r2SCAN meta-GGA gives VMg5O6 (space group P-3m1, no. 164) a highest magnetic moment on any atom of 2.09 Bohr magnetons, a saturation magnetization of 0.00 T and a FM stabilisation energy against the most favourable competing order of -371 meV per magnetic atom.
r²SCAN+rVV10 gives Mo2Au2CoTe5 (space group P2_1/m, no. 11) a highest magnetic moment on any atom of 2.07 Bohr magnetons and a FM stabilisation energy against the most favourable competing order of -4 meV per magnetic atom.
r²SCAN+rVV10 predicts that CoNi2Zn2P2S2 (space group Amm2) (remark: the magnetic order is undecided) has a highest magnetic moment on any atom of 1.63 Bohr magnetons, a saturation magnetization of 0.00 T, an absolute value of the spin polarization at EF of 0.00 % and a FM stabilisation energy against the most favourable competing order of -4 meV per magnetic atom.
r2SCAN meta-GGA predicts that ScZnO (space group P4/mmm, no. 123) (remark: the magnetic order is undecided) has a highest magnetic moment on any atom of 0.10 Bohr magnetons, a saturation magnetization of 0.02 T and an absolute value of the spin polarization at EF of 20 %.